Calculated properties

Within PySCF (B3LYP, small basis), HF with trifluoroacetic acid, 200 °C, 10000 Pa (remark: the pressure is the additive's, beside 1,000 Pa of HF) is found to have a helper's saddle-point energy on nitride of -0.44 eV, a fraction of the nitride etch rate due to the additive of 0.99, a common logarithm of the nitride etching rate in nanometres per minute of -0.84 and a log10 selectivity towards nitride of 4.12.

Within B3LYP-D3(BJ), HF in the presence of O=C(O)C(F)(F)C(F)F at 15000 Pa and 300 °C (remark: the pressure is the additive's, beside 1,000 Pa of HF) is found to have a helper's saddle-point energy on nitride of -0.48 eV and a saddle point energy for additive-assisted oxide etching of 0.25 eV.

Within B3LYP-D3(BJ), HF with O=C(O)C(F)F, 220 °C, 10000 Pa (remark: the pressure is the additive's, beside 1,000 Pa of HF) is found to have a helper's saddle-point energy on nitride of -0.40 eV and a saddle point energy for additive-assisted oxide etching of 0.24 eV.

HF with O=C(O)C(F)(F)C(F)(F)F, 120 °C, 3000 Pa was studied in our DFT code (PBE-D3) (remark: the pressure is the additive's, beside 1,000 Pa of HF), where its helper's saddle-point energy on nitride equals -0.66 eV, its fraction of the nitride etch rate due to the additive equals 0.98, its saddle point energy for additive-assisted oxide etching equals 0.04 eV and its log10 selectivity towards nitride equals 8.06.

HF with added CC(F)(F)C(=O)O under 10000 Pa at 250 °C was studied in B3LYP-D3(BJ) (remark: the pressure is the additive's, beside 1,000 Pa of HF), where its helper's saddle-point energy on nitride equals -0.40 eV and its saddle point energy for additive-assisted oxide etching equals 0.24 eV.